{"compound": "GaN(0001), with three F for every four top Ga atoms, after adsorbing 3.8 HF per nm²", "system": "1.05 nm² cell", "method": "r²SCAN+rVV10", "remark": "a rebuilt layer, which a real surface needn't reach; from a provisional projection; the polar slab has an unscreened field", "mean ICOHP of the intact back bonds to F, N before the modification (surface Ga bonded to 1 F of the added atoms) [eV]": -5.26, "mean ICOHP of the intact back bonds to F, N after the modification (surface Ga bonded to 1 F of the added atoms) [eV]": -5.06}